crystal	space group	case	functional	ionisation energy [eV]
BaSn2Te3(001) slab	C2/c, No. 15	thickness t = 8.7 Å	DFT (PBEsol)	4.4